compound	symmetry	system	functional	remark	rigid ΔW_sep per Ir atom (doped minus pure crystal) [eV]	rigid-block cohesive strength estimated at the separation of maximum traction in r2SCAN [GPa]	relative shift of the maximum traction from the pure-crystal value, estimated at the opening of maximum traction in r2SCAN [%]
cubic cobalt disilicide	Fm3̄m	(111) cleavage with Ir replacing Co atoms at the fracture plane, fluorite-type structure, 2.05 Ir per nm² (1 per 4 primitive surface cells), charge-neutral cell, cleaved between atomic planes 1.53 Å apart, Si-terminated on both sides	RPBE on rescaled r²SCAN geometries	not checked against measurements	-0.40	24.1	-4.2